Calculated properties

(101) AuCu4 surface in I4/mmm, 10.7 Å thick film by r²SCAN -> surface energy γ 1.43 J m⁻²; vs experiment: Cu0.8Au0.2 (alloy): mean surface energy = 1.16 J/m² (1123 K)
MgNbCo2 in P4/mmm, (110) surface, 8.6 Å film by PBEsol -> surface energy γ 1.84 J m⁻²
UNiSb2 in P4/nmm, (101) surface, 7.7 Å film by PBEsol -> surface energy γ 1.17 J m⁻²
(101) LaPd4In2 surface in I4/mmm, 13.1 Å thick film by PBEsol -> surface energy γ 1.19 J m⁻²